## isolated slab of 6 cation layers cleaved from bulk Fm-3m fluorite CeO2 parallel to (111), 1×2 cell, bare, doped with 1 Hf for Ce per 102 Å² cell, dopants in the outermost cation layer
one-shot HSE06 on r2SCAN+rVV10 orbitals and geometries results
remark: not checked against measurements
solution energy (taking up monoclinic HfO2 and giving off fluorite CeO2): 1.015 eV per Hf

## free-standing rutile (P42/mnm) TiO2(110) slab with 6 cation layers, 2×1 cell, bare, doped with 1 Hf for Ti per 38 Å² cell, dopants in the middle layers
r2SCAN on r2SCAN+rVV10 geometries results
remark: not checked against measurements
solution energy (taking up monoclinic HfO2 and giving off rutile TiO2): 0.571 eV per Hf
magnitude of the dopant-induced change in the vacuum potential step across the slab: 0.22 eV